Computed values

Li2CoS2 in I212121 was studied in PBEsol, where its cell volume per atom equals 15.9 Å³ per atom. Within r2SCAN, CuPt4PdCo2 in P4mm is found to have a ρ of 16.05 g/cm³, an energy relative to competing phases of 19 meV per atom, an E_coh per atom of 5.15 eV per atom and a total DOS at the Fermi energy of 0.85 per eV per atom.